| Compound | Symmetry | System | Method | Result |
|---|---|---|---|---|
| orthorhombic Ni₃Sb | - | r2SCAN structure, axes a < c < b | DFT (r2SCAN) | Sharvin conductance per unit area through the (111) plane 0.896 ×10¹⁵ S/m² |
| RuSn₂ | I4/mcm | r2SCAN structure | LAK | Sharvin conductance per unit area through the (001) plane 0.607 ×10¹⁵ S/m²; Sharvin conductance per unit area through the (100) plane 0.737 ×10¹⁵ S/m²; Sharvin conductance per unit area through the (110) plane 0.687 ×10¹⁵ S/m²; Sharvin conductance per unit area through the (101) plane 0.672 ×10¹⁵ S/m²; Sharvin conductance per unit area through the (111) plane 0.668 ×10¹⁵ S/m² |
| A15 AuZr₃ | Pm3̄n | r2SCAN structure | hybrid DFT (HSE06) | Sharvin conductance per unit area through the (001) plane 0.443 ×10¹⁵ S/m²; Sharvin conductance per unit area through the (110) plane 0.477 ×10¹⁵ S/m²; Sharvin conductance per unit area through the (111) plane 0.490 ×10¹⁵ S/m² |
| LaSn | Cmcm | r2SCAN structure, axes c < a < b | r2SCAN with spin–orbit coupling | Sharvin conductance per unit area through the (111) plane 0.378 ×10¹⁵ S/m² |
| C₈Rb | Fddd | r2SCAN structure, axes a < b < c | DFT (r2SCAN) | Sharvin conductance per unit area through the (001) plane 0.0752 ×10¹⁵ S/m²; Sharvin conductance per unit area through the (100) plane 0.431 ×10¹⁵ S/m²; Sharvin conductance per unit area through the (010) plane 0.412 ×10¹⁵ S/m²; Sharvin conductance per unit area through the (110) plane 0.413 ×10¹⁵ S/m²; Sharvin conductance per unit area through the (101) plane 0.422 ×10¹⁵ S/m²; Sharvin conductance per unit area through the (011) plane 0.387 ×10¹⁵ S/m² |
| CaBe2Ge2-type As₂Pt₂Sr | - | r2SCAN structure | DFT (PBEsol) | Sharvin conductance per unit area through the (001) plane 0.236 ×10¹⁵ S/m²; Sharvin conductance per unit area through the (100) plane 0.545 ×10¹⁵ S/m²; Sharvin conductance per unit area through the (110) plane 0.540 ×10¹⁵ S/m²; Sharvin conductance per unit area through the (101) plane 0.514 ×10¹⁵ S/m²; Sharvin conductance per unit area through the (111) plane 0.528 ×10¹⁵ S/m² |
| Ge₃Lu₃Ni₂ | Cmcm | r2SCAN structure, axes a < b < c | r2SCAN with spin–orbit coupling | Sharvin conductance per unit area through the (111) plane 0.301 ×10¹⁵ S/m² |
| CaNi₄Sn₂ | I4/mcm | r2SCAN structure | r2SCAN with spin–orbit coupling | Sharvin conductance per unit area through the (001) plane 0.556 ×10¹⁵ S/m²; Sharvin conductance per unit area through the (100) plane 0.368 ×10¹⁵ S/m²; Sharvin conductance per unit area through the (110) plane 0.360 ×10¹⁵ S/m²; Sharvin conductance per unit area through the (101) plane 0.501 ×10¹⁵ S/m²; Sharvin conductance per unit area through the (111) plane 0.457 ×10¹⁵ S/m² |